Na2ZrF6 (P-31m), neutral Zr interstitial, 27-atom cell | DD-r²SCANH | calculated largest gap near E_F: 6.817 eV | calculated energy gap between occupied and unoccupied states: 4.072 eV | net spin magnetization integrated over the cell: 2 μB | maximum atom-resolved spin moment: 0.380 μB
Ca6ZnAl (I4/mmm), (100) surface, 10.5 Å film | r²SCAN+rVV10 (remark: doubtful: it includes the strain energy of another functional's geometry) | specific surface energy: 0.65 J/m2
SrCoSeO6 (P312), (11-20) surface, 9.7 Å film | r²SCAN+rVV10 | VBM depth below vacuum: 6.77 eV
scandium triiodide, Ti_Sc in a sheet, 1/8 substitution | AM05 | VBM depth below vacuum: 4.54 eV
tetragonal CoCr₂ (101) surface (I4/mmm, No. 139), 9.4 Å thick film | hybrid DFT (HSE06) | calculated energy band gap: 0.00 eV
Sc2MnNi3 (P63/mmc) | SCAN+rVV10 | density of states N(E) averaged over approximately E_F ± 0.4 eV: 0.651 states/eV per atom | degree of spin polarisation around E_F: -15.08 % | maximum atom-resolved spin moment: 3.353 μB
tetragonal MgScZr (110) surface (I4mm, No. 107), 11.3 Å thick film | DFT-LDA | vacuum work function: 2.95 eV
Nb2Si (I4/mcm) | DFT (PBEsol) | mean atomic volume: 16.0 Å3/atom